First-principles data

formula  system  method  remark  m_Hirshfeld(Al) [μ_B]  total magnetic moment [μ_B]
one Al atom on free-standing graphene with a single C vacancy whose 3 rim atoms are replaced by N  at the transition state for passing through  r²SCAN+rVV10  the spin state depends on the k-mesh  0.02  1
one Al atom on free-standing monolayer 1T-HfSe2 with two Se vacancies, one in each face and as close as they can be  where it lands  r²SCAN+rVV10  the spin state depends on the k-mesh  0.03  3